DFT results

trigonal ordered ZnTe₀.₅Se₀.₅ [P3m1, trigonal], absolute temperature 300 K
functional: r2SCAN+rVV10
lattice contribution to the thermal conductivity along a within one grain of size 100 nm: 6.2 W/(m K)
κ_L ∥ b (within one 100 nm grain): 6.2 W/(m K)
κ_L ∥ c (within one 100 nm grain): 5.0 W/(m K)

orthorhombic SnB₄S₇ [Pmn2₁, orthorhombic], absolute temperature 600 K
functional: DFT-r2SCAN
lattice contribution to the thermal conductivity along a within one grain of size 100 nm: 1.1 W/(m K)
κ_L ∥ b (within one 100 nm grain): 2.2 W/(m K)
κ_L ∥ c (within one 100 nm grain): 2.2 W/(m K)

Cd4ZnS5 [R3m], at 300 K
functional: DFT-r2SCAN
lattice contribution to the thermal conductivity along a within one grain of size 100 nm: 4.2 W/(m K)
κ_L ∥ b (within one 100 nm grain): 4.2 W/(m K)
κ_L ∥ c (within one 100 nm grain): 2.7 W/(m K)

monoclinic TaVO₄ [P2/c, monoclinic], absolute temperature 600 K
functional: r2SCAN+U
lattice contribution to the thermal conductivity along a within one grain of size 100 nm: 4.2 W/(m K)
κ_L ∥ b (within one 100 nm grain): 3.3 W/(m K)
κ_L ∥ c (within one 100 nm grain): 5.2 W/(m K)